Simulation summary

RhSi growth by thermal atomic layer deposition with alternating Rh(acac)3 (first) and SiH$_{3}$Cl (second) exposures on silicon-terminated, (011)-oriented RhSi in the MnP structure (b < a < c), doses: 10 Pa for 2 s then 100 Pa for 10 s, with 5 s purges, acac: acetylacetonate | a mean-field microkinetic model on r2SCAN+rVV10//rev-vdW-DF2 (worse than guessing on published processes) (remark: this model missed its lab check; growth from the precursor alone may be false; the model has no sink for the precursor's carbon, so any that stays limits growth; some by-products' volatility is assumed; self-limited growth, with solid SiO2 favoured) | net Rh growth per cycle (400 °C) 0.71 atoms/nm² | net Si growth per cycle (400 °C) 0.94 atoms/nm²